DFT results

MeOH adsorbed on hydroxylated monoclinic ZrO2(001), with 7.5 bridging OH per nm², coverage 0.93 per nm², intact | r²SCAN+rVV10 | shortest bond from adsorbate O to surface Zr: 2.40 Å | shortest hydrogen bond (O-H···O, from the adsorbate's H to the acceptor): 1.90 Å | largest change in O-H bond length on adsorption: 0.025 Å | largest change in C-O bond length on adsorption: 0.016 Å | largest change in C-H bond length on adsorption: -0.005 Å